r²SCAN run on tetragonal niobium oxide phosphate (P4/nmm) (remark: without LO-TO splitting) finished: highest zone-center phonon = 1177 cm-1
r²SCAN run on monoclinic ScPS2 (Cm) (remark: without LO-TO splitting) finished: highest zone-center phonon = 462 cm-1
GGA-PBEsol run on In2AlN3 (P63mc) (remark: without LO-TO splitting) finished: highest zone-center phonon = 778 cm-1
GGA-PBEsol run on tetragonal rubidium niobate (P4mm), on the lattice of KNbO3 (remark: without LO-TO splitting) finished: highest zone-center phonon = 575 cm-1
CHGNet 0.3.0 (machine-learned potential) run on NbPt3 (Pm-3m), +1% biaxial strain in the (001) plane (remark: without LO-TO splitting) finished: highest zone-center phonon = 102 cm-1
r²SCAN run on Ca6Se3O2 (C2/m), -1% biaxial strain in the (001) plane (remark: without LO-TO splitting) finished: highest zone-center phonon = 317 cm-1
r²SCAN run on Y2ZnIn (P4/mmm), -2.4% uniaxial strain along [001] (remark: without LO-TO splitting) finished: highest zone-center phonon = 163 cm-1
PET-OMAD-S (machine-learned potential) run on tetragonal K2MgCdAs2 (P-4m2) (remark: without LO-TO splitting) finished: highest zone-center phonon = 256 cm-1
r²SCAN+rVV10 run on monoclinic WTlOBr4 (C2/m), -0.8% biaxial strain in the (100) plane (remark: without LO-TO splitting) finished: highest zone-center phonon = 517 cm-1
GGA-PBEsol run on cubic MgNi3S4 (P-43m), on the lattice of MnNi3S4 (remark: without LO-TO splitting) finished: highest zone-center phonon = 460 cm-1
PET-MAD-S 1.6 (machine-learned potential) run on trigonal Hg3Cd5S5Se3 (P3m1) (remark: without LO-TO splitting) finished: highest zone-center phonon = 282 cm-1
r²SCAN run on La2Y2O4TeSe (Amm2), +1% biaxial strain in the (001) plane (remark: without LO-TO splitting) finished: highest zone-center phonon = 565 cm-1